DFT results

When Pd2YGe2 (I4/mmm) is calculated with r2SCAN meta-GGA, the E_f is -0.85 eV per atom. We ran PET-OMat-S (machine-learned potential) on MoBaSe3 (Pm-3m) and found that its bulk elastic modulus is 64 GPa. We ran PET-OMat-S (machine-learned potential) on W4Cr3ReSn4 (Amm2) and found that its E_f is 0.12 eV per atom. We ran SevenNet-l3i5 (machine-learned potential) on ZnCd5O6 (P31m) and found that its mean atomic volume is 16.2 Å³/atom. We ran HSE12 on GaAl3O4 (C2) (under biaxial strain of -2% in the (001) plane) and found that its calculated smallest direct gap is 3.817 eV and its median ħω of optical transitions is 8.930 eV. We ran HSE06 hybrid DFT on In2CaTe4 (I422) and found that its mean atomic volume is 34.2 Å³/atom. When C17H15NO4 (P1) (under biaxial strain of -2% in the (001) plane) is calculated with rVV10 (remark: doubtful), the electron effective mass m* is 5.26 m₀. When VAlNa2O4 (P2/m) is calculated with GGA-PBEsol (remark: not the ground state), the E_f is -2.35 eV per atom. We ran HSE06+BSE on monoclinic indium tantalate (under biaxial strain of -0.5% in the (001) plane) and found that its binding energy of the first direct exciton is 0.532 eV, its lowest bright exciton energy is 5.043 eV and its BSE refractive index at 589 nm is 2.233. We ran CHGNet 0.3.0 (machine-learned potential) on TaZnAgO4 (I-4) and found that its single-crystal elastic constant C44 is 6.03 GPa, its isotropic Poisson ratio (VRH) is 0.436, its longitudinal wave velocity of the polycrystalline aggregate is 2.908 km s⁻¹, its polycrystalline shear wave velocity is 0.982 km s⁻¹ and its elastic Debye temperature θD is 128.9 K. We ran PET-OMat-S+D3(BJ) (machine-learned potential) on PbNiTi (F-43m) (with the lattice vectors of TiPtPb) and found that its modulus of rigidity (Hill average) is 40.08 GPa, its polycrystalline Young's modulus (Hill) is 98.22 GPa, its single-crystal elastic constant C11 is 117.3 GPa, its single-crystal elastic constant C12 is 30.74 GPa, its single-crystal elastic constant C44 is 38.06 GPa and its isotropic Poisson ratio (VRH) is 0.225. When HfZrTiNi4As3P (Pm) (+1% biaxial strain in the (001) plane) is calculated with MACE-MPA-0 (machine-learned potential), the mean atomic volume is 15.5 Å³/atom. When TiMg2S4 (P-3m1) is calculated with r2SCAN meta-GGA, the single-crystal elastic constant C13 is 38.71 GPa, the single-crystal elastic constant C33 is 125.2 GPa, the single-crystal elastic constant C44 is 18.83 GPa, the isotropic Poisson ratio (VRH) is 0.328, the longitudinal wave velocity of the polycrystalline aggregate is 5.816 km s⁻¹ and the polycrystalline shear wave velocity is 2.942 km s⁻¹. We ran SevenNet-0 (machine-learned potential) on HgMgTe2 (Fdd2) and found that its mean atomic volume is 35.8 Å³/atom. We ran r2SCAN meta-GGA on ZnCu2Pt2 (R-3m) and found that its single-crystal elastic constant C33 is 284.6 GPa, its single-crystal elastic constant C44 is 43.07 GPa, its isotropic Poisson ratio (VRH) is 0.345, its longitudinal wave velocity of the polycrystalline aggregate is 4.428 km s⁻¹, its polycrystalline shear wave velocity is 2.153 km s⁻¹ and its elastic Debye temperature θD is 301.7 K. We ran HSE06 hybrid DFT on CaRb2F2I2 (I4/mmm) and found that its calculated smallest direct gap is 5.216 eV. We ran GFN1-xTB (tight binding) on SbB3P3As (Cm) and found that its density of states N(E) averaged over approximately EF ± 0.2 eV is 0.200 states/eV per atom. We ran HSE06 hybrid DFT on Rb2KAu3Bi2 (R-3m) (+4.5% shear strain between [0001] and [11-20]) and found that its calculated smallest direct gap is 1.533 eV, its harmonic average of the effective mass of holes over crystal directions is 0.361 m₀, its total energy per atom referenced to zero strain is 0.772 meV per atom and its shear stress τ is 0.305 GPa. We ran HISS on C9H3BCl4F2N2 (P-1) and found that its calculated smallest direct gap is 2.251 eV and its harmonic average of the effective mass of holes over crystal directions is 2.899 m₀. We ran PET-MAD-S 1.6 (machine-learned potential) on SrBaPCl (R3m) (remark: without LO-TO splitting) and found that its highest-frequency Γ mode without LO–TO splitting is 236 cm^-1. We ran PET-OMat-S (machine-learned potential) on Cu6PtCo (P-6m2) and found that its lowest zone-centre optic mode frequency (negative when imaginary) is 90.79 cm^-1. When In2NiAg3Au2 (Amm2) (with the lattice vectors of Au2Cu3NiIn2) is calculated with HSE06 hybrid DFT, the calculated band-gap energy is 0.00 eV. We ran vdW-DF-cx on SnAlFe (I4mm) and found that its density of states N(E) averaged over approximately EF ± 0.2 eV is 0.204 states/eV per atom, its Fermi velocity averaged over the Fermi surface is 5.664 10⁵ m/s, its spin polarization near the Fermi level is 79.32 % and its largest single-site spin moment (m_max) is 1.158 μB. We ran GGA-PBEsol on TiAl2MgO6 (P-3m1) and found that its E_f is -2.91 eV per atom.